DFT results

BaCaCu2O4 (P4/mmm) by r2SCAN+U → formation energy -2.0 eV/atom
Ba2InO3Cl (P4/nmm) by r²SCAN → formation energy -2.6 eV/atom
LiGaSi2Se6 (Cc) by HSEsol → formation energy -0.7 eV/atom
GdFe2Ge2 (I4/mmm) by r²SCAN → formation energy -0.4 eV/atom
HfMoP (P-62m) by r2SCAN+rVV10 → formation energy -1.1 eV/atom
AuSb4Te7 (P-3m1) by HSE06+D3 → formation energy -0.1 eV/atom
Sc3As2S (Immm) by r2SCAN+rVV10 → formation energy -1.8 eV/atom
Tb2TeS2 (Immm) by HSE → formation energy -2.1 eV/atom
D019 Fe3Sn (P63/mmc) by r2SCAN+rVV10 → formation energy 0.1 eV/atom
InSiSe3 (P-31m) by r2SCAN+rVV10 → formation energy -0.6 eV/atom
Ca2BiF (P21/c) by r²SCAN → formation energy -2.3 eV/atom
MgBeSi2P4 (I-4) by r²SCAN → formation energy -0.4 eV/atom
Sr2GaTaO6 (I4/m) by r2SCANh → formation energy -3.1 eV/atom
LaPdCd2 (Cmcm) by optB86b-vdW → formation energy -0.6 eV/atom
YGa3N4 (Cm) by HSE → formation energy -0.7 eV/atom
ZnAl2GeN4 (I-42m) by r²SCAN → formation energy -0.9 eV/atom
Hf6O2N (P-31m) by r²SCAN → formation energy -1.7 eV/atom
Mg2In2Se4S (P-3m1) by vdW-DF3-opt2 → formation energy -0.9 eV/atom
YFe2Si2 (I4/mmm) by r2SCAN+rVV10 → formation energy -0.6 eV/atom
Y5AsTe4 (I4/mmm) by r2SCAN+rVV10 → formation energy -1.6 eV/atom
ScIn2Te4 (R-3m) by r2SCAN+rVV10 → formation energy -0.7 eV/atom
Y3As2Se (Immm) by r²SCAN → formation energy -2.0 eV/atom
hexagonal BaAl2O4 (P63) by r2SCAN+rVV10 → formation energy -3.4 eV/atom [measured: BaAl2O4 (hexagonal, P63): formation enthalpy -2324.2 kJ/mol (298 K)]
Sc6SiS5 (C2/m) by r²SCAN → formation energy -1.9 eV/atom
Pb(OH)Cl (C2/m) by r2SCAN+rVV10 → formation energy -1.3 eV/atom [measured: Pb(OH)Cl (laurionite, Pnma): formation enthalpy -110.1 kcal/mol]
HoCoSn (Pnma) by r²SCAN → formation energy -0.5 eV/atom
CsPdBi (P21/m) by r2SCAN+rVV10 → formation energy -0.4 eV/atom
K2InSb (Pbcm) by r²SCAN → formation energy -0.5 eV/atom
Bi4Zn3Ni3O16 (P21/c) by r2SCAN+U → formation energy -1.1 eV/atom
HfSe3 (P21/m) by optB86b-vdW → formation energy -1.0 eV/atom
ordered Sn0.5Si0.5C (Pna21) by r2SCAN+rVV10 → formation energy 0.2 eV/atom
La4PtSe3 (Cmmm) by r2SCAN+rVV10 → formation energy -2.0 eV/atom